Calculated properties

Compound, Symmetry, Case, Functional, Remark, Result
intermetallic Mg₄AuIn₂, "I4/mmm, tetragonal", -, r2SCAN, -, ħω_ph at 50% of cumulative ρ(77 K) 9.7 meV
zinc-blende BeS, -, conduction electrons, HSE06 + spin-orbit coupling, -, Seebeck coefficient S at T = 600 K and doping concentration 1e+18 cm⁻³ -558 uV/K; Seebeck coefficient S at T = 600 K and doping concentration 1e+19 cm⁻³ -361 uV/K; Seebeck coefficient S at T = 600 K and doping concentration 1e+20 cm⁻³ -175 uV/K; Seebeck coefficient S at T = 600 K and doping concentration 1e+21 cm⁻³ -52 uV/K
intermetallic NaBaBi, "P6̄2m, hexagonal", -, r²SCAN+rVV10 and r²SCAN, -, average energy of the polar longitudinal-optic modes 14 meV
BaHgGeSe₄, "Ama2, orthorhombic", -, r²SCAN+rVV10, without LO-TO splitting, highest phonon wavenumber at q = 0 (without LO–TO splitting) 296 1/cm